Simulation summary

Compound  Case  Theory  Remark  Result
GaP:Se (F-43m, [Se] = 1.5×10²¹ cm⁻³, 6.25% of the P sublattice)  without spin-orbit coupling, periodic arrangement of neutral dopant atoms, undoped bulk r2SCAN cell dimensions  r2SCAN  the same calculation in HSE06 missed its lab check  optical effective mass m*_opt from rigidly filling the undoped host's conduction band with as many electrons 0.402 mₑ; unscreened plasma energy of the undoped host in the rigid-band approximation at the same electron concentration 2.30 eV
amorphous gallium zinc oxide with an atomic Ga:Zn ratio of 2:1  H atom (neighbours Ga at 1.66 Å (which has 3 O), Ga at 1.79 Å (3 O); nearest O at 2.52 and 2.67 Å) at an O vacancy holding one H (charge 0; as H on metal; the missing O was bonded to 3 Ga; nearest metals Ga at 1.7 Å, Ga at 2.0 Å, Ga at 2.0 Å, Zn at 3.5 Å and Ga at 3.5 Å)  LAK on r²SCAN geometries  a learned potential made the glass; this form is never the stable one in HSE06  atomic s spin population ρ_s in the PAW sphere 0.031 electrons